DFT results

| crystal | symmetry | case | method | remark | result |
|---|---|---|---|---|---|
| amorphous In-Ga oxide (In:Ga = 1:5) | - | In atom (with a share of the trapped electrons; neighbours O at 2.11, 2.13, 2.18, 2.42 and 2.43 Å; nearest metal Ga at 2.63 Å; 3.1 Å from the defect) at interstitial H (charge -1; as a hydroxyl; nearest metals Ga at 2.5 Å, Ga at 2.5 Å, Ga at 2.6 Å, Ga at 2.6 Å and Ga at 2.9 Å) | HSE06 on r²SCAN geometries | such values missed their lab check, which had only other elements; a learned potential made the glass; metals trap two of the electrons, and in HSE06 such forms are almost never as stable as charge +1; includes a lasting rearrangement of the glass | ¹¹⁵In NMR quadrupolar coupling parameter C_Q 380 MHz; electric-field-gradient (EFG) asymmetry η 0.54 |
| a-InGaZnO (In:Ga:Zn = 3:2:1) | - | O atom (bonded to 1 Ga and 2 Zn; 3.73 Å from the defect) at interstitial H (charge +1; as a hydroxyl; nearest metals Ga at 2.5 Å, In at 2.6 Å, Ga at 2.6 Å, In at 2.7 Å and In at 2.8 Å) | HSE06 on r²SCAN geometries | such values missed their lab check; a learned potential made the glass | nuclear quadrupole coupling constant C_Q of ¹⁷O 5.60 MHz |
| clean (111) surface of aluminum | - | band of the symmetric Al-Mo stretch of Mo bonded to four Al, two Cl and O (mixed with the motion of the slab's own bonds; Mo-Cl stretch of Cl bonded to Mo; one mode per cell) at the reacting site after the step MoO2Cl2 → MoOCl2* + O*, slab model with a cell area of 1.1 nm² | PBEsol | not checked against measurements; the product may have lower forms; less sure, as it couples to atoms that were held | infrared band strength per cell for out-of-plane polarisation 0.6 km/mol |
| otherwise hydrogen-terminated 4H-SiC(0001) surface with steps one bilayer high | - | reaction SiH3Cl(g) → SiH3* + Cl* (dissociative adsorption) at two neighbouring atoms of a step's edge (bare C and bare C), 2.62 nm² simulation cell | ωB97M-V//r²SCAN+rVV10 | not checked against measurements | reactant adsorption energy (negative if bound) -0.32 eV; reaction energy with the separated reactants as the zero of energy, to the product -2.38 eV |
| interphase-boundary diffusion of Ru along the coincidence-matched Cu(111)/Ti(0001) interface | - | 4:3 surface cells in registry, relative rotation 30°, titanium strained by -0.6% and -0.6% | RPBE | the same calculation in r2SCAN missed its lab check; an idealized interface | substitutional Ru energy relative to the most stable Ru site there 0.00 eV |
| interstitial H near the interface of Si3N4 on GaN(1-100) | - | 0.8 Å into the amorphous Si3N4 from interface 2, bonded to 1 N at charge +1, bonded to 1 Ga + 1 Si at charge -1 | HSE06 | one site in one model; a metastable level; this method missed its lab check | trap energy E_T − E_V for the 0/-1 transition, with respect to the GaN valence band 1.71 eV; E_CBM(GaN) − ε(0/-1) 1.51 eV; (0/-1) charge transition level above the a-Si3N4 VBM 0.70 eV; CTL (0/-1) depth below the a-Si3N4 CBM 3.74 eV |
| protonolysis reaction SiH2F2(g) + H2(g) → SiH3F(g) + HF(g) | - | - | transition-state theory with Eckart tunneling on PBE0-D3(BJ)//ωB97X-D3(BJ) | the same calculation in ωB97M-V missed its lab check on rates | log10(k_∞/cm³ molecule⁻¹ s⁻¹) at 100 °C -43.8; log10(k_∞/cm³ molecule⁻¹ s⁻¹) at 200 °C -37.0; log10(k_∞/cm³ molecule⁻¹ s⁻¹) at 300 °C -32.6; log10(k_∞/cm³ molecule⁻¹ s⁻¹) at 400 °C -29.5 |
| B-Nb2O5 | C2/c | Ir on Nb's site | HSE06 | a charge may not be stable | emission FWHM at 300 K for hole capture in charge state -1 0.66 eV |
| the reaction Si2Cl6* → SiCl2SiCl3* + Cl* on Si-terminated NbSi2(10-12) precovered with 3.9 CH3O per nm² | - | 1.53 nm² cell | harmonic transition-state theory on optB88-vdW//rev-vdW-DF2 | the same calculation in rev-vdW-DF2 missed its lab check on clean surfaces' barriers; the layer rearranges into a higher form than its reference, and a lower one may exist; any barrier to entering the layer is left out; may be too fast, as any rise to the separated fragments isn't counted | log10 of the reactive sticking coefficient at 300 °C, neglecting site blocking by the layer -1.5 |
| Si2N2O | Cmc2_1 | Sb replacing Si, M_tot = 1 μ_B at q = 0, M_tot = 0 μ_B at q = -1 | HSE06 | - | configuration-coordinate difference ΔQ between the q = 0 and q = -1 equilibrium geometries 3.25 amu^½ Å; largest atomic displacement between the 0 and -1 charge states 0.34 Å |
| AlN | P6_3mc | Sn substituting for Al at a c-type threading screw dislocation (TSD), screw dislocation, b = [0001], line parallel to b, lowest-energy core configuration found, 1 defect per 10.0 Å of dislocation length | r2SCAN | - | shortest bond length of Sn at the dislocation core in the +1 charge state 2.18 Å; Löwdin charge on Sn at the dislocation core in charge state +1 1.44 e; core-centre distance of the minimum-energy site, charge +1 1.9 Å; excess Voronoi volume, in the undecorated dislocation core, of the lowest-energy site for defect charge +1 18.8 % |
| bare wurtzite ZnO(10-10) | - | surface O atom (bonded to 3 Zn, and to Ga of the adsorbate; 0.1 Å above the adsorbate-free surface's top heavy atom; one of 2 alike) beside the adsorbed product of the step GaMe3 → GaMe2* + Me*, coverage 0.75 per nm² | PBEsol ΔSCF on r²SCAN+rVV10 geometries | its lab check passed, but had no case like this; the product may have lower forms | BE(O 1s) relative to E_vac of the surface prior to adsorption (single-line experimental calibration) 535.43 eV; ΔBE(O 1s) vs. the substrate peak -0.19 eV |
| InGaZnO4 quenched into the amorphous state at 270 K ps⁻¹ | - | metal with a share of the trapped electrons at an O vacancy holding one H (charge -1; with two electrons trapped on metals) | LAK on r²SCAN geometries | such values missed their lab check; a learned potential made the glass; most sites may ionize in a larger cell; most sites include a lasting rearrangement of the glass; most sites are probably less stable than at charge +1 | site-averaged magnitude of the ⁶⁷Zn NMR quadrupolar coupling C_Q (11 such Zn sites) 23.4 MHz; lower end of the range of ⁶⁷Zn C_Q magnitudes across 11 sites occupied by zinc 14.8 MHz; maximum magnitude of the ⁶⁷Zn quadrupolar coupling constant C_Q over 11 sites where that atom is Zn 44.3 MHz; 1σ scatter of absolute ⁶⁷Zn C_Q values over 11 sites occupied by Zn 9.2 MHz |
| clean (111) surface of palladium | - | O atom (in C5MoO5; bonded to C; O-C 1.14 Å) of reacted Mo(CO)6 (split into C5MoO5 (on Pd) and CO (on Pd)), adsorbed at a surface density of 0.95 × 10¹⁴ per cm² | r²SCAN ΔSCF on r²SCAN+rVV10 geometries | not checked against measurements; other products may be lower | initial-state part of the O 1s shift (relative to O bonded to C in gaseous hexacarbonylmolybdenum, after adding the adsorbate-free surface's work function) 0.07 eV |
| a-InGaZnO (In:Ga:Zn = 4:1:1) | - | Ga atom (with a share of the trapped electrons; neighbours O at 1.86, 1.88 and 2.00 Å; nearest metal Zn at 2.44 Å; 4.07 Å from the defect) at interstitial H (charge -1; as a hydroxyl; nearest metals Zn at 2.4 Å, In at 2.7 Å, In at 3.1 Å, Ga at 3.1 Å and Ga at 3.2 Å) | HSE06 on r²SCAN geometries | such values missed their lab check; a learned potential made the glass; it may ionize in a larger cell; metals trap two of the electrons, and in HSE06 such forms are almost never as stable as charge +1; includes a lasting rearrangement of the glass | ⁷¹Ga quadrupole coupling constant (C_Q) 23.0 MHz; electric-field-gradient (EFG) asymmetry η 0.26 |
| amorphous gallium-zinc oxide (1:1 Ga:Zn) | - | H atom (neighbours Zn at 1.54 Å (which has 2 O), Zn at 1.79 Å (4 O); nearest O at 2.26 and 2.61 Å) at an O vacancy holding one H (charge +1; as H on metal; the missing O was bonded to 1 Ga and 3 Zn; nearest metals Zn at 2.0 Å, Zn at 2.0 Å, Ga at 2.1 Å, Zn at 2.1 Å and Ga at 3.2 Å) | LAK on r²SCAN geometries | such values missed their lab check, which had only other elements; a learned potential made the glass | ²H quadrupole coupling constant C_Q 0.101 MHz; electric-field-gradient (EFG) asymmetry η 0.05 |
| amorphous Ga-Zn oxide (Ga:Zn = 1:5) | - | Zn atom (neighbours O at 1.86, 1.90 and 1.99 Å; nearest metal Zn at 2.85 Å; 2.22 Å from the defect) at an O vacancy (charge +2; the missing O was bonded to 1 Ga and 3 Zn; nearest metals Zn at 2.2 Å, Zn at 2.4 Å, Zn at 2.8 Å, Ga at 2.9 Å and Ga at 3.1 Å) | r2SCAN | such values missed their lab check; a learned potential made the glass; includes a lasting rearrangement of the glass | ⁶⁷Zn quadrupolar coupling constant C_Q 47.9 MHz; electric-field-gradient (EFG) asymmetry η 0.64 |
| amorphous gallium-zinc oxide (2:1 Ga:Zn) | - | O atom (bonded to 2 Ga and 1 Zn at 1.82 to 1.99 Å) (the higher in coupling of 2 such), no defects, quench #6 | HSE06 on r²SCAN geometries | such values missed their lab check; a learned potential made the glass | nuclear quadrupole coupling constant C_Q of ¹⁷O 5.64 MHz |
| anatase TiO2 | I41/amd | N on O's site, net spin 0 μB at charge +5 and 1 μB at charge +4 | HISS | it has rearranged away from the named sites; one charge is never the lowest (negative U); an unsure charge correction | configuration-coordinate difference ΔQ between the q = +5 and q = +4 equilibrium geometries 2.78 amu^½ Å; largest atomic displacement between the +5 and +4 charge states 0.31 Å |
| zinc-blende-type ZnO alloyed with Na and Y at cation fractions of 4.17% and 4.17%, respectively | - | 0 GPa, Zn44Na2Y2O48 quasirandom supercell, single configuration | HSE06 on r²SCAN+rVV10 geometries | not checked against measurements | valence band offset relative to the wurtzite phase (anion-aligned) 0.39 eV; shift of the conduction band minimum from its wurtzite-phase value, referenced to the anions -0.14 eV |
| As2Se3 | C2/m | Rh replacing As, Wyckoff position 4i, 6-fold coordinated by Se at 2.68 Å on average, chemical potentials chosen to minimize the formation energy, μ_Rh = -1.76 eV and μ_As = -0.31 eV referenced to the elements | r²SCAN+rVV10 with HSE06 band edges | not checked against measurements | formation energy in the +4 charge state with the Fermi level at the valence band maximum 1.01 eV; formation energy in the 0 charge state with the Fermi level at the valence band maximum 0.36 eV; defect formation enthalpy with the Fermi energy at midgap 0.36 eV |
| subsurface F interstitial at the Al-terminated RuAl(100) surface | - | fluorine overlayer of 5.6 atoms/nm² (4 per cell), most loosely bound atom at its most stable interstitial site within a depth of 2.15 Å, others left adsorbed | rev-vdW-DF2 | metastable, as a structure with another adatom moved lies lower | F vibrational frequency (lowest of three modes, frozen lattice) 205 1/cm; vibrational wavenumber of F in the frozen host (intermediate mode of three) 367 1/cm; highest of the three F normal-mode frequencies in a rigid host 372 1/cm |
| amorphous In-Zn oxide (In:Zn = 5:1) | - | In atom (bonded to 5 O; to 6 O without the defect; 2.63 Å from the defect) at an O vacancy (charge +2; the missing O was bonded to 3 In; nearest metals In at 2.5 Å, In at 2.6 Å, In at 2.6 Å, In at 3.4 Å and In at 3.4 Å) | HSE06 on r²SCAN geometries | such values missed their lab check, which had only other elements; a learned potential made the glass | ¹¹⁵In NMR quadrupolar coupling parameter C_Q 400 MHz |
| amorphous indium-zinc oxide (1:3 In:Zn) | - | In atom (with a share of the trapped electrons; neighbours O at 2.21, 2.23, 2.27 and 2.42 Å; nearest metal Zn at 2.75 Å; 1.99 Å from the defect) at an O vacancy holding one H (charge -1; as H on metal; the missing O was bonded to 1 In and 3 Zn; nearest metals Zn at 1.3 Å, In at 2.0 Å, Zn at 2.1 Å, Zn at 2.3 Å and Zn at 3.1 Å) | HSE06 on r²SCAN geometries | such values missed their lab check, which had only other elements; a learned potential made the glass; it may ionize in a larger cell; metals trap two of the electrons, and in HSE06 such forms are almost never as stable as charge +1 | ¹¹⁵In NMR quadrupolar coupling parameter C_Q -262 MHz; electric-field-gradient (EFG) asymmetry η 0.81 |
| fluorinated monoclinic HfO2(-111) surface (18.3 F/nm²) | - | F atom (bonded to Xe) of intact adsorbed XeF2, adsorbed at a surface density of 0.76 × 10¹⁴ per cm² | r²SCAN ΔSCF on r²SCAN+rVV10 geometries | its lab check passed, but had no case like this; the surface is metastable, as it has a lower form; a bond of the surface opens; less sure, as electrons probably drifted into a level that the hole pulls down | BE(F 1s) relative to E_vac of the surface prior to adsorption (single-line experimental calibration) 692.20 eV |
| gas-phase dissociative ionization e⁻ + NbF5(SMe2) → NbF5 + Me2S⁺ + 2 e⁻ | - | - | PBE0-D3(BJ)//ωB97X-D3(BJ) | not checked against measurements | thermochemical reaction threshold ΔE(0 K) 9.31 eV |
| amorphous-phase Zn2SiO4 | - | reaction Si-O + NH3 → Si-NH2 + H-O of one molecule with one Si-O bond, at one 1.63 Å bond picked for a low transition state, with the attacked Si bonded to 4 O, and the leaving O to 1 Si and 2 Zn at angles of 112° and 141° to the bond, at the transition state | r²SCAN+rVV10 | a learned potential made the glass; other bonds change too; the attacked bond doesn't fully break | partial charge of the attacked silicon from Bader analysis 3.22 e; net atomic charge of the leaving O from Bader analysis -1.48 e; q_Bader(N of the molecule) -1.30 e; Bader effective charge of the H atom that undergoes transfer 0.67 e |
| GaN | - | Fe–Sc complex (Fe_{Ga}–Sc_{Ga}), charge +1, spin 2, about C1 symmetry, nucleus: N with 1 Fe at 1.94 Å and 3 Ga at 1.96 to 1.97 Å, 1.94 Å from the atom with the most spin, mean of 2 alike | HSE06 | - | ¹⁴N principal hyperfine coupling constant (smallest in magnitude) 4.82 MHz; nitrogen-14 hyperfine interaction tensor eigenvalue with the middle absolute value 6.17 MHz; largest-magnitude principal value of the ¹⁴N hyperfine tensor 10.3 MHz; core-polarization contribution to the ¹⁴N isotropic hyperfine coupling constant -1.85 MHz |
| a-InGaZnO (In:Ga:Zn = 2:3:1) | - | O atom (neighbours Zn at 1.97 Å (which has 5 O), Ga at 1.98 Å (5 O), In at 2.24 Å (5 O), In at 2.41 Å (5 O)), non-defective cell, melt-quench realization 4, spectrum broadened by 1 eV, photon energies calibrated using the experimental ZnO peak | LAK with a full core hole on r²SCAN geometries | not checked against measurements; a learned potential made the glass | O K-edge absorption cross section at the 1st of 3 peaks 1.04 Mb; absolute height of the 2nd of 3 peaks in the oxygen K-edge absorption spectrum 0.77 Mb; O K-edge XANES peak cross-section (peak 3 of 3) 0.42 Mb |
| aqueous [AsO2(HPO4)(OH)]²⁻ | - | tetrahedral, singlet, ligand bound by 1 phosphoryl O, protonated at phosphoryl O; ligand, in any protonation state: phosphate | ωB97M-V/SMD//B3LYP-D4 with no outer waters | - | HOMO energy level (E_HOMO) -10.158 eV; ε_LUMO (orbital may be diffuse) 0.790 eV; ΔG_solv (implicit solvent) -803.2 kJ/mol; magnitude of the dipole moment with the center of mass as origin 4.12 D |
| Ti(CH3)2Cp2 adsorbed on Si-terminated C54-TiSi2(111) precovered with 7.7 CH3 per nm² | - | 1.82 nm² cell | rev-vdW-DF2 | the surface itself rearranges | largest Ti-C bond length inside the adsorbate 2.44 Å; longest C-C bond length in the adsorbate 1.42 Å |
| oxygen vacancy near the GeO2/Ge(111) interface | - | at a depth of 0.6 Å in amorphous GeO2 from interface 1, 2-fold coordinated by Ge | HSE06 | one site in one model; one charge is only metastable; this method missed its lab check | vertical CTL (-2 → -1) referenced to the Ge VBM 0.76 eV; ionic relaxation energy in charge state -1 after a vertical transition from charge state -2 0.33 eV; configuration-coordinate difference ΔQ between the -1 and -2 charge states 5.4 amu^½ Å |